Within DFT (HSE06), delafossite silver chromite (start: HSE06) is found to have a HSE06 band gap before the G0W0 quasiparticle correction of 3.14 eV.